First-principles data

crystal & space group & theory & magnetic moment [μB/atom] \\
\hline
CsTaB2O6 & No. 166 & r2SCAN & 0.00 \\